Calculated properties

substitutional Mo on the Sc site at the Σ5 (310)[001] symmetric tilt grain boundary in L1₂-ordered Al₃Sc, most stable site, one solute atom per 1.06 nm² by DFT-r2SCAN => closest Mo-Al separation at the solute atom 2.71 angstrom, closest Mo-Sc separation at the solute atom 3.52 angstrom, Mo solute charge from Bader analysis -1.64 e, Voronoi volume of the Mo solute 16.3 Å3